First-principles data

According to PBEsol, In6As5Sb (space group P3m1) has an E_f of -0.15 eV atom⁻¹.
According to r2SCAN, CaMg3Se4 (space group Pm-3m) has an E_f of -1.62 eV atom⁻¹.
According to r2SCAN+rVV10, Ge2SbGaTe5 (space group P3m1) (remark: doubtful: it includes the strain energy of another functional's geometry) has an E_f of -0.10 eV atom⁻¹.
According to PBE, NaInTe2 (space group I4/mcm) (remark: doubtful: it includes the strain energy of another functional's geometry) has an E_f of -0.57 eV atom⁻¹.
Experimentally, CoSi2 (Fm-3m) has a formation enthalpy of -24.6 kcal/mol (298 K). According to PBE, fluorite-type CoSi2 (remark: doubtful: it includes the strain energy of another functional's geometry) has an E_f of -0.45 eV atom⁻¹.
At the PBE+D3(BJ) level, ordered GaTe0.25Se0.125S0.625 (space group P3m1) shows an E_f of -0.55 eV atom⁻¹.
At the PBE+D3(BJ) level, Cd2AsPTe6 (space group Cm) shows an E_f of -0.01 eV atom⁻¹.
As measured, ZrN (Fm-3m) has a formation enthalpy of -87 kcal/mol, or -1.89 eV/atom (298 K). According to PBE, cubic ZrN has an E_f of -1.76 eV atom⁻¹.
At the MACE-MPA-0 (machine-learned potential) level, RbFe2Bi2 (space group I4/mmm) shows an E_f of 0.17 eV atom⁻¹.
According to PBE+D3(BJ), WMo2ReS8 (space group Pm) has an E_f of -0.85 eV atom⁻¹.
According to optB88-vdW, ordered Hf0.5Zr0.5Mo1.5W0.5 (space group R3m) (remark: doubtful: it includes the strain energy of another functional's geometry) has an E_f of -0.15 eV atom⁻¹.
At the PET-OMat-S (machine-learned potential) level, HfTi2 (space group C2/m) shows an E_f of 0.03 eV atom⁻¹.